Compound & Space group & System & Method & Remark & Result \\
\hline
diffusion of the Ir vacancy along the coincidence interface of IrAl(110) with O-terminated α-quartz SiO2(0001) & - & matched at 10:6 surface cells, rotated by 0°, SiO2 strained by 1.4% and -0.6% & RPBE & the same calculation in r2SCAN missed its lab check; an idealized interface & migration barrier (along [001]) 3.30 eV; migration barrier (along [1-10]) 2.59 eV; migration barrier in the easiest direction minus the bulk's -1.65 eV; migration barrier in the easiest direction minus the bulk's, plus the segregation energy -1.92 eV \\
IrAl & Pm-3m & La migration by the vacancy mechanism, on Al's site, paired with a vacancy of Al & r2SCAN meta-GGA & not checked against measurements; the ideal crystal is unstable in this method; an upper bound; activation energies built on it missed their lab check & migration barrier (in all three dimensions) 2.24 eV; top of the highest hop in which the guest moves (above the lowest guest-vacancy pair) 0.33 eV \\
cubic AlOs & Pm$\bar{3}$m & beryllium diffusion via vacancies, on Os's site, paired with a vacancy of Os & RPBE on r2SCAN geometries & not checked against measurements; an upper bound; activation energies built on it missed their lab check & migration barrier (in all three dimensions) 2.68 eV; top of the highest hop in which the guest moves (above the lowest guest-vacancy pair) 2.34 eV \\
diffusion of the pair of substitutional B and a vacancy on Si sites in bulk C11b WSi2 & - & - & r2SCAN meta-GGA & not checked against measurements & migration barrier 0.70 eV \\
wurtzite BeO & - & diffusion of interstitial indium, path: the lowest for long-range travel, charge +1 & DFT (PBEsol) & not checked against measurements & migration barrier 2.28 eV \\
diffusion of the pair of substitutional W and a vacancy on Rh sites along the Σ3 (112)[1$\bar{1}$0] symmetric tilt grain boundary in CsCl-type RhAl & - & - & DFT (PBEsol) & not checked against measurements & migration barrier (along [1-10]) 3.66 eV \\
cubic Al$_2$Au & Fm$\bar{3}$m & aluminum vacancy hopping, self-diffusion & PBEsol on r2SCAN geometries & not checked against measurements; activation energies built on it missed their lab check & migration barrier (in all three dimensions) 0.95 eV \\
hexagonal Ta$_5$N$_6$ & P6$_3$/mcm & diffusion of interstitial molybdenum & PBEsol on r2SCAN geometries & not checked against measurements; a lower path may be missing; may be a little too low, as the path may rely on the cell's periodic images & migration barrier (within the (001) plane) 4.18 eV; upper bound on the migration barrier (in all three dimensions) 6.69 eV; solution energy at the highest saddle (against bulk Mo) 6.63 eV \\
cubic ZrC & Fm$\bar{3}$m & cobalt diffusion via vacancies, on C's site, paired with a vacancy of C & optB86b-vdW on r2SCAN geometries & not checked against measurements; activation energies built on it missed their lab check & migration barrier (in all three dimensions) 2.14 eV; top of the highest hop in which the guest moves (above the lowest guest-vacancy pair) 0.56 eV \\
cubic Y2O3 & Ia-3 & Ca migration by the vacancy mechanism, path: the lowest for long-range travel, on Y's site, paired with a vacancy of Y, charge -4 & DFT (PBEsol) & the pair may not be bound; not checked against measurements & migration barrier 2.54 eV \\
zinc-blende GaP & F$\bar{4}$3m & diffusion of interstitial gold, path: the lowest for long-range travel, charge +1 & r2SCAN meta-GGA & not checked against measurements & migration barrier 0.51 eV \\
tetragonal AlTiN$_2$ & I4$_1$/amd & diffusion of interstitial rhenium, an ordered alloy & RPBE on r2SCAN geometries & not checked against measurements & migration barrier (in all three dimensions) 1.65 eV; solution energy at the highest saddle (against bulk Re) 11.97 eV \\
tetragonal rutile SnO$_2$ & - & diffusion of interstitial nitrogen, path: the lowest for long-range travel along one line, charge +3 & DFT (PBEsol) & not checked against measurements & migration barrier 0.59 eV; migration volume (positive if pressure raises the barrier) -2.9 Å³; slope of the migration barrier with tensile biaxial strain in the (001) plane 38 meV/%; slope of the migration barrier with tensile strain under uniaxial stress along [100] (minimum over orientations) -17 meV/%; slope of the migration barrier with tensile strain under uniaxial stress along [100] (maximum over orientations) 32 meV/% \\
TiTaN2 & I41/amd & V migration by the interstitial mechanism, an ordered alloy & r2SCAN meta-GGA & not checked against measurements & migration barrier (in all three dimensions) 1.02 eV; solution energy at the highest saddle (against bulk V) 7.01 eV \\
orthorhombic MoN & Pnma & diffusion of interstitial osmium, axes b < c < a & r2SCAN meta-GGA & not checked against measurements; the perfect host can distort, which makes this less sure & migration barrier (along [010]) 2.95 eV; migration barrier (within the (100) plane) 3.16 eV; migration barrier (in all three dimensions) 3.23 eV; solution energy at the highest saddle (against bulk Os) 11.35 eV \\
BN & F-43m & Si migration by the interstitial mechanism, path: the lowest for long-range travel, charge 0 & HSE06 hybrid DFT & not checked against measurements & migration barrier 5.97 eV; migration volume (positive if pressure raises the barrier) 2.6 Å³; slope of the migration barrier with tensile biaxial strain in the (001) plane (minimum over orientations) -145 meV/%; slope of the migration barrier with tensile biaxial strain in the (001) plane (maximum over orientations) -82 meV/%; slope of the migration barrier with tensile strain under uniaxial stress along [110] (minimum over orientations) -499 meV/%; slope of the migration barrier with tensile strain under uniaxial stress along [110] (maximum over orientations) 352 meV/% \\
cubic CoSi$_2$ & Fm$\bar{3}$m & scandium diffusion via vacancies, starting from Sc on Co's site and a vacancy of Co, whose lowest pair has Sc moved to Si's site & optB86b-vdW on r2SCAN geometries & not checked against measurements; activation energies built on it missed their lab check & migration barrier (in all three dimensions) 2.20 eV; top of the highest hop in which the guest moves (above the lowest guest-vacancy pair) 2.20 eV \\
V2AlC & P63/mmc & W migration by the interstitial mechanism & HSE06 on r2SCAN geometries & not checked against measurements; a structure wasn't relaxed in its final electronic state; a hybrid on so coarse a k-mesh is unreliable in a metal & migration barrier (within the (001) plane) 1.35 eV \\
cubic HfC & Fm$\bar{3}$m & osmium diffusion via vacancies, on C's site, paired with a vacancy of C & PBEsol on r2SCAN geometries & not checked against measurements; activation energies built on it missed their lab check & migration barrier (in all three dimensions) 2.58 eV; top of the highest hop in which the guest moves (above the lowest guest-vacancy pair) 0.53 eV \\
diffusion of the Ti vacancy along the coincidence interface of C54 TiSi2(001) with N-terminated wurtzite AlN(000-1) & - & matched at 4:9 surface cells, rotated by 0.1°, AlN strained by 2.5% and 1.9%, with a the shortest axis and c the longest & r2SCAN meta-GGA & this method missed its lab check; an idealized interface & migration barrier (along [110]) 1.67 eV; migration barrier (in the plane, perpendicular to [110]) 1.67 eV; migration barrier in the easiest direction minus the bulk's -2.18 eV; migration barrier in the easiest direction minus the bulk's, plus the segregation energy -4.23 eV \\
diffusion of the pair of substitutional As and a vacancy on Si sites along the coincidence interface of tetragonal WSi2(110) with Ti-terminated TiN(111) & - & matched at 4:9 surface cells, rotated by 0.2°, TiN strained by 1.2% and 0.4% & DFT (PBEsol) & the same calculation in r2SCAN missed its lab check; an idealized interface & migration barrier (along [-111]) 2.30 eV; migration barrier (in the plane, perpendicular to [-111]) 2.30 eV; migration barrier in the easiest direction minus the bulk's 1.31 eV; migration barrier in the easiest direction minus the bulk's, plus the segregation energy 0.40 eV \\
diffusion of the pair of substitutional Cl and a vacancy on Cu sites in bulk θ-CuAl2 & - & - & RPBE & not checked against measurements; the defect's lowest form includes an antisite, and might come apart; a path might leave an antisite behind & migration barrier 1.17 eV \\
tetragonal IrO$_2$ & P4$_2$/mnm & diffusion of interstitial indium & RPBE on r2SCAN geometries & not checked against measurements; a structure wasn't relaxed in its final electronic state; too small to resolve in some methods & migration barrier (along [001]) 0.02 eV; migration barrier (in all three dimensions) 1.16 eV \\
tetragonal W$_2$N & I4$_1$/amd & diffusion of interstitial silicon & PBEsol on r2SCAN geometries & not checked against measurements; the host's order may not be its lowest; a lower, disordered structure isn't counted & migration barrier (within the (001) plane) 1.93 eV; migration barrier (in all three dimensions) 2.51 eV; solution energy at the highest saddle (against bulk Si) 6.19 eV \\
hexagonal Hf & P6$_3$/mmc & iridium diffusion via vacancies, on Hf's site, paired with a vacancy of Hf & optB86b-vdW on r2SCAN geometries & not checked against measurements & migration barrier (within the (001) plane) 0.93 eV; upper bound on the migration barrier (in all three dimensions) 1.00 eV; top of the highest hop in which the guest moves (above the lowest guest-vacancy pair) 0.93 eV; solute-vacancy binding energy (positive if they attract) 0.17 eV \\
MoC & P-6m2 & Rh migration by the vacancy mechanism, on Mo's site, paired with a vacancy of Mo & optB86b-vdW on r2SCAN geometries & not checked against measurements; activation energies built on it missed their lab check & migration barrier (within the (001) plane) 3.39 eV; upper bound on the migration barrier (in all three dimensions) 3.48 eV; top of the highest hop in which the guest moves (above the lowest guest-vacancy pair) 3.39 eV \\
hexagonal TaSi$_2$ & P6$_2$22 & diffusion of interstitial chromium & r2SCAN meta-GGA & not checked against measurements; a lower path may be missing & migration barrier (along [001]) 1.90 eV; migration barrier (in all three dimensions) 2.15 eV; solution energy at the highest saddle (against bulk Cr) 5.12 eV \\
Pd2Si & P-62m & Cd migration by the interstitial mechanism & r2SCAN meta-GGA & not checked against measurements; the whole cell distorts, so it may depend on the cell's size; a lower path may be missing & migration barrier (within the (001) plane) 3.80 eV; upper bound on the migration barrier (in all three dimensions) 3.99 eV; solution energy at the highest saddle (against bulk Cd) 4.44 eV \\
diffusion of the pair of substitutional Cl and a vacancy on N sites in bulk WC-type TaN & - & - & r2SCAN meta-GGA & not checked against measurements; not relaxed in its magnetic state & migration barrier 4.24 eV \\
orthorhombic IrSi & Pnma & silicon vacancy hopping, self-diffusion, axes b < a < c & optB86b-vdW on r2SCAN geometries & not checked against measurements; activation energies built on it missed their lab check & migration barrier (along [010]) 1.14 eV; upper bound on the migration barrier (in all three dimensions) 1.45 eV \\
MoP & P-6m2 & Pd migration by the interstitial mechanism & optB86b-vdW on r2SCAN geometries & not checked against measurements & migration barrier (along [001]) 1.83 eV; migration barrier (in all three dimensions) 1.87 eV; solution energy at the highest saddle (against bulk Pd) 6.84 eV \\
diffusion of the interstitial C in bulk fluorite NiSi2 & - & - & RPBE & not checked against measurements & migration barrier 0.45 eV \\